Computed values

P21/c HfO$_2$ with 9.38% of the cations replaced by Al and 9.38% by P (0 GPa, Hf$_{26}$Al$_3$P$_3$O$_{64}$ quasirandom supercell, single configuration) was studied in r2SCAN+rVV10, where its average QTAIM atomic charge of Al equals 2.60 e, its average QTAIM atomic charge of Hf equals 2.72 e, its average QTAIM atomic charge of P equals 3.87 e and its average QTAIM atomic charge of O equals -1.41 e.